DFT results

With DFT-PBEsol, we obtain for SrCa₄O₅ (space group C2/m, monoclinic) ((001)-plane biaxial strain: +1.6%, cell clamped out of plane) (remark: doubtful: two programs disagree under PBEsol) a total energy per atom referenced to zero strain of 5.789 meV per atom.
With DFT-r2SCAN, we obtain for Cs₂MgH₄ (space group I4/mmm, tetragonal) ((100) biaxial strain, ε = +1.2%) a total energy per atom referenced to zero strain of 0.579 meV per atom and a mean in-plane normal stress in the tension-positive convention of 0.385 GPa.
Calculations on trigonal selenium ((112̄0) biaxial strain, ε = +1.6%) with rev-vdW-DF2 yield a total energy per atom referenced to zero strain of 2.503 meV per atom and a mean in-plane normal stress in the tension-positive convention of 1.011 GPa.
Calculations on InGa₃N₄ (space group R3m, rhombohedral) (shear strain of +0.75% between the [11̄00] and [112̄0] directions) with DFT-PBEsol yield a total energy per atom referenced to zero strain of 0.213 meV per atom and a shearing stress (τ) of 0.735 GPa.